Simulation summary

aqueous [WO(OH)4(H2O)]⁻, octahedral, doublet
functional: ωB97M-V/SMD//B3LYP-D4 with 12 explicit outer waters
mean total intrinsic atomic orbital (IAO) charge of the outer-shell waters: -0.33 e

[Fe(OH)2(H2O)4] in aqueous solution, octahedral, S = 2
functional: ωB97M-V/SMD//B3LYP-D4 with 12 explicit outer waters
mean total intrinsic atomic orbital (IAO) charge of the outer-shell waters: -0.10 e